ordered GeS0.5Se0.5, 2D form, under an in-plane biaxial strain of +0.5% by DFT (PBEsol) -> ionization energy 4.47 eV
ordered In0.5Ga0.5Se, 2D form by hybrid DFT (HSE06) (remark: doubtful) -> ionization energy 6.56 eV
vanadium ditelluride (VTe2), 2D form by DFT (PBEsol) -> ionization energy 5.15 eV
MgO2Pb, 2D form by r2SCAN+rVV10 -> ionization energy 4.69 eV
Bi3InSe3Te3, 2D form by WC (remark: doubtful) -> ionization energy 5.62 eV
platinum ditelluride (PtTe2), 2D form by revPBE -> ionization energy 4.61 eV
BiSb3Se6, 2D form by HSE06@PBE -> ionization energy 5.72 eV
ZrTiSeS3O2, sheet, +4% biaxial strain in its plane by hybrid DFT (HSE06) (remark: doubtful) -> ionization energy 6.29 eV
MoS2Se2W, 2D form by DFT (PBEsol) -> ionization energy 5.50 eV
ordered W0.5Mo0.5O3, 2D form by DFT (PBEsol) (remark: doubtful) -> ionization energy 8.77 eV
ScTeCl, sheet, -2% uniaxial strain along a shortest lattice vector by DFT (LDA) -> ionization energy 7.06 eV
HgPbSe2, 2D form, under an in-plane biaxial strain of -0.75% by DFT (r2SCAN) (remark: doubtful) -> ionization energy 5.97 eV